Computed values

Crystal	Space group	Functional	Result
C5H5N5O	P21/c	r2SCAN+rVV10	occupation n_2p per C atom 2.3; occupied C 2p band center relative to the valence band maximum -5.87 eV; occupation n_1s per H atom 0.5; occupied H 1s band center relative to the valence band maximum -7.24 eV; occupation n_2p per O atom 4.7; occupied O 2p band center relative to the valence band maximum -3.24 eV
LiCo5Se8	F-43m	DFT-r2SCAN	occupation n_3d per Co atom 7.7; occupied Co 3d band center relative to the Fermi level -1.77 eV; occupation n_4p per Se atom 4.5; occupied Se 4p band center relative to the Fermi level -3.47 eV